First-principles data

1. a-In–Ga–Zn–O with cation ratio In:Ga:Zn = 2:1:1, O atom (bonded to 3 In and 1 Ga; 3.24 Å from the defect) at an O vacancy holding one H (charge +1; as H on metal; the missing O was bonded to 3 In and 1 Zn; nearest metals In at 2.0 Å, Zn at 2.0 Å, In at 2.3 Å, In at 2.4 Å and Ga at 3.2 Å): r2SCAN meta-GGA (remark: such values missed their lab check; a learned potential made the glass) electric quadrupole coupling constant C_Q of the O-17 nucleus -1.79 MHz, asymmetry parameter of the nuclear quadrupole interaction 0.44